Relaxed structures from a DFT study of Ru on Si's site at the perfect screw dislocation in Si (Fd-3m)

They can include metastable forms and reference structures, such as a clean host or a free molecule. Learned potentials proposed many of the starting structures, and made any amorphous part.

The defect in the dipole's cell (RuSi575, charge +2), relaxed in r2SCAN:
576
Lattice="20.3435 -18.8596 1.9249 19.8426 18.8596 -1.9245 0 0 15.3992" pbc="T T T"
Si 28.895 9.812 -0.953
Si 13.281 8.969 -0.698
Si 26.662 9.064 -0.735
Si 13.275 6.612 -0.629
Si 15.501 9.771 -0.555
Si 24.412 13.007 -0.576
Si 17.764 5.877 -0.466
Si 24.447 5.922 -0.537
Si 19.982 6.681 -0.455
Si 19.974 9.04 -0.497
Si 22.196 9.842 -0.539
Si 15.501 12.13 -0.52
Si 22.189 12.204 -0.484
Si 17.718 12.933 -0.444
Si 17.79 3.52 -0.323
Si 17.696 15.29 -0.307
Si 19.907 16.104 -0.288
Si 13.566 -0.451 0.047
Si 32.302 0.321 -0.021
Si 15.731 0.363 -0.03
Si 39.045 0.384 0.018
Si 19.841 18.458 -0.034
Si 5.59 0.442 0.084
Si 24.664 -3.496 0.383
Si 13.502 -2.811 0.362
Si 28.89 0.395 0.389
Si 5.484 2.788 0.363
Si 34.535 3.489 0.408
Si 26.896 -2.696 0.526
Si 11.316 -3.701 0.647
Si 32.329 2.66 0.559
Si 7.715 3.514 0.61
Si 11.306 -6.021 0.723
Si 7.709 5.89 0.703
Si 29.156 -6.645 0.822
Si 30.023 6.662 0.851
Si 30.022 9.023 0.925
Si 9.054 -6.688 1.046
Si 9.923 6.659 1.046
Si 9.926 9.025 0.96
Si 27.782 5.949 1.145
Si 31.357 -5.84 1.156
Si 31.332 -3.447 1.208
Si 27.788 3.61 1.19
Si 12.157 9.781 1.178
Si 25.55 9.844 1.234
Si 12.2 2.678 1.348
Si 14.408 5.844 1.339
Si 25.546 12.211 1.3
Si 6.76 -2.663 1.38
Si 16.63 6.643 1.436
Si 23.329 6.703 1.398
Si 16.625 9.001 1.385
Si 23.321 9.063 1.368
Si 18.845 9.804 1.428
Si 14.376 12.916 1.393
Si 4.543 -3.487 1.504
Si 33.574 -2.791 1.54
Si 25.583 2.784 1.517
Si 14.421 3.485 1.49
Si 21.108 5.904 1.476
Si 18.836 12.163 1.475
Si 21.054 12.967 1.463
Si 10.28 -0.548 1.606
Si 18.918 2.737 1.633
Si 21.131 3.545 1.61
Si 21.025 15.323 1.61
Si 25.519 0.43 1.845
Si 23.35 -0.383 1.91
Si 33.479 -0.448 1.859
Si 2.188 0.416 1.912
Si 12.4 0.354 1.883
Si 18.988 0.384 1.9
Si 35.699 0.367 1.933
Si 16.78 -0.429 1.951
Si 6.67 -0.338 2.031
Si 19.153 -16.121 2.193
Si 21.364 -15.307 2.209
Si 21.29 -3.536 2.202
Si 16.832 -2.784 2.186
Si 23.504 -2.723 2.249
Si 21.349 -12.949 2.341
Si 19.097 -6.694 2.34
Si 21.316 -5.891 2.349
Si 14.619 -3.588 2.291
Si 35.66 2.71 2.283
Si 4.358 3.575 2.289
Si 16.888 -12.213 2.383
Si 23.567 -12.145 2.413
Si 16.882 -9.854 2.432
Si 23.571 -9.785 2.442
Si 19.104 -9.053 2.387
Si 14.632 -5.944 2.425
Si 14.667 -13.012 2.477
Si 25.801 -6.621 2.509
Si 10.151 -2.772 2.514
Si 12.415 -9.094 2.629
Si 25.79 -8.978 2.578
Si 12.416 -6.744 2.634
Si 28.057 -3.486 2.575
Si 31.168 3.491 2.575
Si 28.036 -5.853 2.696
Si 8.809 2.87 2.656
Si 31.156 5.853 2.711
Si 28.792 0.541 2.895
Si 8.704 0.564 2.934
Si 28.896 9.825 2.902
Si 7.935 -5.867 3.037
Si 11.056 5.852 3.037
Si 32.5 -6.722 3.081
Si 28.919 2.856 3.071
Si 26.675 6.69 3.131
Si 13.274 9.001 3.15
Si 26.669 9.055 3.131
Si 7.943 -3.498 3.158
Si 30.268 -2.756 3.206
Si 11.057 3.485 3.182
Si 13.279 6.637 3.222
Si 24.446 5.928 3.319
Si 15.501 9.779 3.295
Si 22.193 9.835 3.308
Si 15.494 12.137 3.328
Si 24.408 12.997 3.262
Si 24.467 3.572 3.442
Si 17.757 5.869 3.381
Si 19.977 6.675 3.391
Si 19.971 9.034 3.35
Si 22.186 12.195 3.362
Si 17.712 12.94 3.407
Si 34.708 -3.588 3.452
Si 3.391 -2.718 3.485
Si 15.563 2.699 3.47
Si 17.779 3.51 3.522
Si 17.688 15.298 3.548
Si 36.918 -2.783 3.558
Si 22.254 2.767 3.553
Si 19.899 16.107 3.569
Si 26.752 -0.352 3.737
Si 3.233 -0.378 3.83
Si 36.871 -0.429 3.807
Si 15.604 0.355 3.829
Si 22.294 0.415 3.823
Si 39.076 0.384 3.849
Si 19.821 18.457 3.848
Si 13.378 -0.458 3.929
Si 20.104 -0.401 3.85
Si 5.399 0.436 3.903
Si 32.505 0.361 3.899
Si 22.491 -16.093 4.109
Si 17.956 -3.567 4.123
Si 20.168 -2.754 4.1
Si 18.033 -15.343 4.152
Si 24.643 -3.49 4.236
Si 13.488 -2.803 4.21
Si 30.392 -0.557 4.177
Si 5.468 2.795 4.215
Si 18.01 -12.984 4.289
Si 24.687 -12.93 4.339
Si 20.23 -12.179 4.276
Si 20.225 -9.819 4.314
Si 15.758 -6.724 4.337
Si 22.443 -6.656 4.298
Si 17.977 -5.923 4.26
Si 34.522 3.49 4.267
Si 13.544 -12.239 4.447
Si 15.761 -9.082 4.373
Si 22.446 -9.017 4.354
Si 24.664 -5.851 4.393
Si 26.861 -2.675 4.36
Si 32.302 2.684 4.414
Si 26.909 -12.147 4.508
Si 13.542 -9.886 4.51
Si 26.912 -9.792 4.517
Si 11.255 -3.526 4.46
Si 7.654 3.685 4.497
Si 11.266 -5.902 4.558
Si 7.667 6.004 4.569
Si 29.15 -6.685 4.683
Si 30.024 6.655 4.697
Si 29.14 -9.042 4.762
Si 9.928 9.023 4.816
Si 30.021 9.018 4.771
Si 9.05 -6.67 4.904
Si 9.919 6.666 4.894
Si 31.401 -6.022 5.008
Si 27.807 5.886 5.025
Si 31.413 -3.704 5.073
Si 27.814 3.513 5.11
Si 12.159 9.767 5.06
Si 25.537 9.862 5.077
Si 25.532 12.219 5.149
Si 6.769 -2.695 5.201
Si 12.21 2.65 5.225
Si 14.406 5.835 5.186
Si 23.32 6.705 5.249
Si 16.625 8.999 5.233
Si 23.316 9.064 5.218
Si 4.548 -3.503 5.341
Si 14.429 3.47 5.343
Si 21.101 5.907 5.324
Si 16.629 6.638 5.285
Si 18.847 9.804 5.276
Si 18.84 12.164 5.321
Si 14.379 12.909 5.253
Si 21.06 12.97 5.311
Si 33.593 -2.813 5.387
Si 25.584 2.785 5.373
Si 8.684 0.533 5.456
Si 18.91 2.738 5.478
Si 21.123 3.55 5.455
Si 21.035 15.329 5.457
Si 33.658 -0.458 5.732
Si 6.565 -0.372 5.737
Si 18.971 0.384 5.727
Si 25.666 0.44 5.665
Si 16.78 -0.433 5.754
Si 23.45 -0.375 5.756
Si 2.186 0.413 5.816
Si 35.821 0.36 5.791
Si 12.296 0.324 5.877
Si 19.165 -16.124 6.041
Si 16.826 -2.785 6.026
Si 21.376 -15.315 6.057
Si 14.614 -3.592 6.135
Si 21.292 -3.529 6.058
Si 23.506 -2.718 6.109
Si 35.674 2.702 6.125
Si 4.355 3.573 6.146
Si 21.354 -12.957 6.19
Si 16.886 -12.211 6.237
Si 19.102 -9.051 6.24
Si 19.096 -6.692 6.194
Si 21.315 -5.887 6.202
Si 14.665 -13.012 6.338
Si 23.573 -12.155 6.263
Si 16.881 -9.852 6.285
Si 23.567 -9.798 6.292
Si 14.632 -5.948 6.266
Si 25.793 -9.016 6.423
Si 12.408 -6.73 6.437
Si 25.788 -6.655 6.354
Si 28.01 -3.51 6.397
Si 8.817 2.755 6.365
Si 31.129 3.481 6.448
Si 12.41 -9.088 6.452
Si 28.012 -5.874 6.541
Si 10.161 -2.882 6.506
Si 31.139 5.851 6.565
Si 30.362 -0.592 6.669
Si 28.893 9.816 6.748
Si 10.262 -0.576 6.782
Si 7.918 -5.864 6.894
Si 30.257 -2.9 6.918
Si 11.039 5.844 6.883
Si 32.506 -6.742 6.989
Si 7.913 -3.498 7.036
Si 11.025 3.477 7.005
Si 26.657 6.725 6.952
Si 13.282 8.964 7.005
Si 26.658 9.074 6.962
Si 28.914 2.762 7.055
Si 13.276 6.608 7.072
Si 15.502 9.769 7.145
Si 24.413 13.004 7.122
Si 17.764 5.877 7.233
Si 24.443 5.928 7.164
Si 19.983 6.68 7.245
Si 19.974 9.039 7.202
Si 22.197 9.842 7.16
Si 15.501 12.127 7.181
Si 22.189 12.202 7.215
Si 34.703 -3.596 7.312
Si 3.41 -2.721 7.327
Si 15.581 2.707 7.328
Si 24.456 3.571 7.293
Si 17.717 12.933 7.257
Si 36.911 -2.785 7.421
Si 22.242 2.769 7.396
Si 17.792 3.52 7.377
Si 17.694 15.29 7.397
Si 19.905 16.104 7.414
Si 32.383 0.313 7.604
Si 22.285 0.415 7.635
Si 13.568 -0.45 7.747
Si 3.362 -0.377 7.691
Si 20.081 -0.401 7.683
Si 26.647 -0.384 7.696
Si 36.852 -0.437 7.713
Si 15.734 0.364 7.67
Si 39.044 0.382 7.728
Si 19.833 18.456 7.678
Si 5.588 0.441 7.786
Si 20.156 -2.753 7.948
Si 28.76 0.537 7.932
Si 22.486 -16.092 7.972
Si 18.039 -15.34 7.997
Si 17.944 -3.562 7.971
Si 18.015 -12.984 8.136
Si 20.232 -12.18 8.122
Si 22.44 -6.663 8.147
Si 17.968 -5.921 8.111
Si 24.645 -3.507 8.086
Si 13.503 -2.81 8.061
Si 5.483 2.786 8.065
Si 34.521 3.468 8.102
Si 24.688 -12.93 8.2
Si 20.225 -9.823 8.163
Si 15.754 -9.082 8.224
Si 22.445 -9.021 8.202
Si 15.748 -6.722 8.189
Si 24.66 -5.865 8.24
Si 26.864 -2.706 8.231
Si 32.304 2.643 8.232
Si 13.528 -12.23 8.299
Si 11.317 -3.7 8.346
Si 7.714 3.511 8.312
Si 26.902 -12.131 8.407
Si 13.526 -9.864 8.358
Si 26.907 -9.782 8.395
Si 11.307 -6.019 8.422
Si 7.708 5.885 8.405
Si 29.143 -6.68 8.531
Si 29.142 -9.04 8.616
Si 30.021 6.669 8.554
Si 30.024 9.029 8.626
Si 9.054 -6.685 8.746
Si 9.923 6.653 8.75
Si 9.925 9.017 8.668
Si 31.363 -5.927 8.869
Si 31.355 -3.566 8.942
Si 27.76 3.685 8.931
Si 27.768 6.003 8.863
Si 12.159 9.762 8.889
Si 25.549 9.846 8.938
Si 12.201 2.678 9.048
Si 14.408 5.844 9.041
Si 25.545 12.212 9.001
Si 6.761 -2.664 9.08
Si 16.63 6.642 9.136
Si 23.328 6.705 9.101
Si 16.625 9.001 9.085
Si 23.32 9.065 9.069
Si 18.846 9.803 9.128
Si 14.376 12.91 9.094
Si 4.543 -3.49 9.202
Si 33.572 -2.812 9.241
Si 25.575 2.794 9.221
Si 14.422 3.485 9.19
Si 21.108 5.904 9.177
Si 18.837 12.162 9.175
Si 21.055 12.966 9.163
Si 10.281 -0.548 9.305
Si 18.919 2.737 9.334
Si 21.132 3.546 9.313
Si 21.026 15.322 9.31
Si 25.505 0.436 9.538
Si 33.431 -0.475 9.566
Si 23.34 -0.379 9.614
Si 2.183 0.414 9.618
Si 12.401 0.354 9.583
Si 18.991 0.385 9.606
Si 35.664 0.35 9.644
Si 16.783 -0.428 9.653
Si 6.671 -0.339 9.731
Si 19.153 -16.123 9.896
Si 21.364 -15.309 9.911
Si 21.283 -3.537 9.903
Si 16.833 -2.783 9.887
Si 23.493 -2.722 9.949
Si 21.347 -12.952 10.042
Si 19.093 -6.698 10.041
Si 14.62 -3.586 9.992
Si 35.647 2.699 9.982
Si 4.357 3.575 9.991
Si 16.882 -12.222 10.083
Si 23.564 -12.15 10.114
Si 16.878 -9.861 10.132
Si 23.565 -9.792 10.143
Si 19.099 -9.057 10.088
Si 14.633 -5.943 10.125
Si 21.311 -5.893 10.051
Si 14.659 -13.026 10.176
Si 25.789 -6.635 10.207
Si 10.152 -2.772 10.214
Si 12.416 -9.09 10.329
Si 25.783 -8.987 10.279
Si 12.417 -6.741 10.335
Si 28.037 -3.515 10.264
Si 31.161 3.479 10.27
Si 28.021 -5.874 10.397
Si 28.808 0.558 10.424
Si 8.81 2.869 10.357
Si 31.157 5.844 10.405
Si 8.706 0.563 10.634
Si 28.897 9.827 10.604
Si 7.935 -5.867 10.737
Si 11.057 5.85 10.74
Si 32.504 -6.747 10.807
Si 28.915 2.856 10.764
Si 26.667 9.067 10.843
Si 7.944 -3.498 10.857
Si 30.25 -2.816 10.868
Si 11.057 3.483 10.883
Si 13.281 6.635 10.928
Si 26.673 6.707 10.855
Si 13.276 8.997 10.861
Si 24.447 5.93 11.023
Si 15.502 9.779 10.996
Si 22.193 9.835 11.009
Si 15.495 12.137 11.031
Si 24.409 12.996 10.964
Si 17.757 5.869 11.082
Si 19.977 6.675 11.092
Si 19.971 9.034 11.051
Si 22.187 12.195 11.063
Si 17.713 12.939 11.107
Si 34.702 -3.594 11.161
Si 3.392 -2.72 11.184
Si 15.563 2.699 11.17
Si 17.78 3.511 11.223
Si 24.468 3.574 11.151
Si 17.687 15.297 11.248
Si 36.912 -2.786 11.261
Si 22.256 2.769 11.258
Si 19.899 16.107 11.268
Si 26.788 -0.339 11.402
Si 3.237 -0.379 11.53
Si 36.833 -0.433 11.527
Si 15.604 0.356 11.53
Si 22.304 0.418 11.534
Si 19.822 18.459 11.543
Si 13.378 -0.457 11.63
Si 20.112 -0.399 11.557
Si 32.424 0.338 11.643
Si 5.401 0.437 11.602
Si 39.05 0.38 11.557
Si 30.299 -0.614 11.74
Si 22.49 -16.094 11.812
Si 17.957 -3.566 11.825
Si 20.169 -2.752 11.803
Si 18.023 -15.351 11.85
Si 24.652 -3.479 11.926
Si 13.488 -2.802 11.91
Si 5.47 2.796 11.915
Si 18.006 -12.99 11.989
Si 24.687 -12.93 12.04
Si 20.226 -12.182 11.976
Si 20.225 -9.821 12.015
Si 15.758 -6.724 12.037
Si 22.447 -6.653 11.998
Si 17.977 -5.923 11.961
Si 34.512 3.481 11.963
Si 13.542 -12.242 12.145
Si 15.76 -9.083 12.073
Si 22.447 -9.014 12.055
Si 24.669 -5.841 12.093
Si 26.87 -2.657 12.052
Si 32.29 2.677 12.117
Si 26.909 -12.146 12.21
Si 13.542 -9.888 12.209
Si 26.912 -9.791 12.219
Si 11.256 -3.525 12.161
Si 7.655 3.687 12.198
Si 11.266 -5.9 12.258
Si 7.669 6.006 12.27
Si 29.149 -6.681 12.386
Si 30.03 6.647 12.396
Si 29.139 -9.038 12.466
Si 9.93 9.029 12.517
Si 30.023 9.011 12.468
Si 9.05 -6.668 12.605
Si 9.92 6.671 12.594
Si 31.393 -6.003 12.714
Si 27.817 5.866 12.73
Si 31.376 -3.683 12.797
Si 27.841 3.484 12.822
Si 12.156 9.784 12.763
Si 25.536 9.866 12.786
Si 6.77 -2.695 12.9
Si 12.21 2.649 12.925
Si 14.407 5.833 12.888
Si 16.625 9 12.933
Si 23.316 9.065 12.92
Si 25.532 12.222 12.854
Si 4.549 -3.505 13.041
Si 14.429 3.469 13.044
Si 21.1 5.907 13.025
Si 16.629 6.639 12.986
Si 23.32 6.705 12.951
Si 18.847 9.803 12.977
Si 18.841 12.164 13.021
Si 14.378 12.914 12.954
Si 21.061 12.97 13.011
Si 33.574 -2.83 13.086
Si 25.601 2.786 13.074
Si 8.685 0.533 13.155
Si 18.91 2.738 13.179
Si 21.122 3.55 13.158
Si 21.037 15.329 13.155
Si 6.567 -0.372 13.436
Si 18.971 0.385 13.429
Si 25.724 0.443 13.358
Si 33.558 -0.491 13.487
Si 16.781 -0.432 13.455
Si 23.489 -0.368 13.46
Si 35.747 0.346 13.508
Si 2.187 0.414 13.511
Si 12.295 0.324 13.577
Si 19.158 -16.125 13.741
Si 16.826 -2.784 13.727
Si 21.371 -15.314 13.757
Si 14.615 -3.592 13.836
Si 21.303 -3.525 13.757
Si 23.522 -2.712 13.806
Si 35.659 2.697 13.827
Si 4.355 3.577 13.845
Si 21.357 -12.953 13.889
Si 16.882 -12.215 13.936
Si 19.102 -9.05 13.94
Si 19.099 -6.69 13.894
Si 21.32 -5.883 13.902
Si 14.661 -13.018 14.036
Si 23.577 -12.146 13.963
Si 16.881 -9.854 13.984
Si 23.579 -9.783 13.991
Si 14.632 -5.948 13.965
Si 25.807 -8.989 14.121
Si 12.408 -6.731 14.136
Si 25.817 -6.617 14.051
Si 28.076 -3.412 14.074
Si 8.818 2.756 14.064
Si 12.41 -9.089 14.151
Si 28.046 -5.802 14.236
Si 10.161 -2.882 14.206
Ru 30.359 -0.298 14.21
Si 31.161 3.48 14.156
Si 31.147 5.849 14.266
Si 10.261 -0.576 14.483
Si 7.918 -5.863 14.595
Si 30.313 -2.562 14.563
Si 11.04 5.846 14.581
Si 32.497 -6.719 14.695
Si 7.913 -3.497 14.736
Si 28.983 2.642 14.714
Si 11.026 3.478 14.705
Si 26.666 6.711 14.651
Si 34.698 -3.592 15.012
Si 3.411 -2.72 15.026
Si 15.58 2.706 15.028
Si 24.462 3.565 14.991
Si 36.908 -2.785 15.118
Si 22.247 2.768 15.095
Si 22.298 0.413 15.33
Si 3.366 -0.375 15.386
Si 20.089 -0.4 15.38
Si 26.697 -0.376 15.414
Si 36.853 -0.433 15.398
Si 20.162 -2.752 15.647
Si 22.487 -16.089 15.67
Si 18.029 -15.346 15.696
Si 17.949 -3.561 15.671
Si 18.012 -12.987 15.835
Si 20.231 -12.18 15.82
Si 22.45 -6.656 15.845
Si 17.97 -5.919 15.809
Si 24.692 -12.924 15.898
Si 20.229 -9.821 15.861
Si 15.756 -9.079 15.923
Si 22.45 -9.016 15.901
Si 15.75 -6.72 15.887
Si 24.675 -5.854 15.939
Si 13.532 -12.226 15.998
Si 26.906 -12.12 16.105
Si 13.528 -9.863 16.056
Si 26.916 -9.766 16.092
Si 29.148 -9.014 16.311
